Simulation summary

Pd9 Si2 Zn9 (P4/mmm) by r²SCAN → surface energy of the lowest termination of the easiest face 1.20 J/m², work function of the lowest termination of the easiest face 3.33 eV, share of Si in the easiest face as seen from above 0.00 %
Ca3PdN (Pm-3m) by r²SCAN → surface energy of the lowest termination of the easiest face 0.66 J/m², work function of the lowest termination of the easiest face 2.62 eV
Zr6IrTe2 (P-62m), element: Ir by r²SCAN → surface energy of the lowest termination of the easiest face 0.62 J/m², work function of the lowest termination of the easiest face 4.75 eV, share of Ir in the easiest face as seen from above 4 %
Al1 La3 O1 (Pm-3m) by r²SCAN → surface energy of the lowest termination of the easiest face 0.87 J/m², work function of the lowest termination of the easiest face 2.47 eV